First-principles data

Within MS0, Zr2PdNi3Al2 (P3m1) is found to have a density of states within about 0.4 eV of the Fermi level of 0.582 states/eV per atom. A silicon substitutional on aluminum (site 2 of 5) in ordered Ga0.375Al0.625As (Pm) (substitution level 1/10) was studied in HSE06, where its calculated widest gap near the Fermi level equals 1.618 eV and its calculated gap between filled and empty levels equals 0.000 eV. Within HSE06+D3, a two-dimensional structure of ScSbSe2Te (Cm) (2-layer-thick film) (remark: doubtful) is found to have an electron affinity of 3.57 eV. HfZrPt2 (P4mm) was studied in PET-OMat-S (machine-learned potential), where its bulk modulus equals 138 GPa. a (10-10)-oriented SrSiV2O8 surface (P-3) (9.2-Å-thick slab) was studied in WC, where its ionization energy equals 8.17 eV. Ba2AlSnAs (P21/m) was studied in PBEsol, where its bulk modulus equals 28 GPa. a (10-11)-oriented Ir3Zn2 surface (R-3m) (4.7-Å-thick slab) was studied in PBEsol, where its surface energy equals 2.41 J/m². An indium substitutional on titanium in corundum-type Ti2O3 (R-3c) (substitution level 1/16) was studied in HSE06 (remark: doubtful: a missing or small moment may come from starting with too little spin, or none), where its substitution energy equals 5.03 eV.